Within optB86b-vdW, galena (PbS) (Fm-3m) is found to have a compression modulus of 60 GPa. In the lab, PbS (Fm-3m) shows a bulk modulus of 62 GPa (298 K, adiabatic). Sc2Ni8ZnAu (P-4m2) ((1+1) SL) was studied in SevenNet-0 (machine-learned potential), where its compression modulus equals 165 GPa. Within MACE-MPA-0 (machine-learned potential), Mg2LiY (P4/mmm) (1 + 1 superlattice) is found to have a compression modulus of 32 GPa. FeCoRuGe (R-3m) ((2+2) SL) was studied in r2SCAN, where its compression modulus equals 224 GPa. Within PBEsol, BaCuSb (P6_3/mmc) is found to have a compression modulus of 50 GPa. Within SevenNet-0 (machine-learned potential), HfTiCu3 (P4mm) ((1+1) SL) is found to have a compression modulus of 136 GPa. Within PET-OMat-S (machine-learned potential), V2IrRh (Cmmm) (1 + 1 superlattice) is found to have a compression modulus of 235 GPa. Cr4AlGa (P4/nmm) ((2+2) SL) was studied in PBEsol, where its compression modulus equals 206 GPa. Within SevenNet-0 (machine-learned potential), HfTiO (P2/c) ((2+2) SL) is found to have a compression modulus of 231 GPa. FeCo2Ni2 (P4/n) (2 + 2 superlattice) was studied in MACE-MPA-0 (machine-learned potential), where its compression modulus equals 186 GPa. Within PET-MAD-S 1.6 (machine-learned potential), Pd6SnPb (Fm-3m) ((1+1) SL) is found to have a compression modulus of 131 GPa. Y5B (R-3m) was studied in MACE-MPA-0 (machine-learned potential), where its compression modulus equals 40 GPa. NaLiLaBiSe4 (Pm) (2 + 2 superlattice) was studied in PET-OMat-S (machine-learned potential), where its compression modulus equals 32 GPa. Cs2AuCuTe2 (C2/m) was studied in PET-OMat-S+D3(BJ) (machine-learned potential), where its compression modulus equals 11 GPa. Pb2CdSnSe2S2 (Pm) ((1+1) SL) was studied in MACE-MPA-0 (machine-learned potential), where its compression modulus equals 45 GPa. Hf2NiCu3Al2 (P3m1) was studied in PET-OMat-S (machine-learned potential), where its compression modulus equals 134 GPa.